Calculated properties

r2SCAN run on monoclinic Hf3ZrO [#12] finished: shear modulus = 77 GPa, Young's modulus (Y) = 195 GPa
r2SCAN run on tetragonal Ta2PtBe2 [#127] finished: shear modulus = 157 GPa, Young's modulus (Y) = 382 GPa